DFT results

## TeMoO₆ (No. 127)
PBEsol results
remark: doubtful: the gap is so narrow that the bands may be inverted
electron effective mass m*: 0.18 m₀

## Ge₃Hf₃N₈ (No. 146)
PBE results
electron effective mass m*: 0.32 m₀